Calculated properties

DFT (r2SCAN) gives Ca$_{2}$MnPd$_{3}$Sb$_{4}$ (P-4m2) a μ_0M_s of 0.20 T and a spin polarization at E$_{F}$ of -13 %. DFT (r2SCAN) gives YScPdGa (Amm2) an Y 4d partial density of states at the Fermi level per eV per Y atom of 0.62, a Sc 3d partial density of states at the Fermi level per eV per Sc atom of 0.76, a Pd 4d partial density of states at the Fermi level per eV per Pd atom of 0.12, a Ga 4s partial density of states at the Fermi level per eV per Ga atom of 0.020 and a Ga 4p partial density of states at the Fermi level per eV per Ga atom of 0.55.